DFT (r2SCAN) predicts that Si dangling bond (two Si and one O back bonds) near the interface of HfO₂ on Si(001) with a SiO₂ interlayer (top interface SiO₂/Si(001), no. 1, 0.6 Å on the Si side) (remark: one site in one model; the same calculation in HSE06 failed its lab check) has a thermodynamic transition level ε(+1/0) relative to the Si valence band maximum of 0.11 eV. DFT (r2SCAN) predicts that a Si dangling bond (backed by three Si, a centre of the Pb family) near the interface of Si(111)/SiO₂ interface, model 2 (distance from interface 2 into the Si: 1.1 Å) (remark: one site in one model; one charge is only metastable; the same calculation in HSE06 failed its lab check) has a thermodynamic transition level ε(+1/0) relative to the Si valence band maximum of -0.11 eV.